Computed values

We ran hybrid DFT (HSE06) on N_O near the a-SiO$_2$/a-InGaZnO$_4$ interface (d = 5.5 Å from interface 1 into a-SiO$_2$, local coordination 2 × Si) (remark: one site in one model; a metastable level; includes a wider rearrangement of the stack; not converged with the cell's size; an unsure charge correction; this method missed its lab check) and found that its (+4/+3) charge transition level above the VBM of amorphous SiO$_2$ is 0.99 eV and its trap depth below the conduction band of amorphous SiO$_2$, +4/+3 transition is 6.48 eV.
We ran hybrid DFT (HSE06) on a vacant C site near the interface of SiO$_2$ on 4H-SiC(1$\bar{1}$00) (on the 4H-SiC side, 2.1 Å from interface 2, site with 4 Si nearest neighbors) (remark: one site in one model; this method missed its lab check) and found that its (-1/-2) charge transition level above the VBM of amorphous SiO$_2$ is 5.40 eV and its trap depth below the conduction band of amorphous SiO$_2$, -1/-2 transition is 2.07 eV.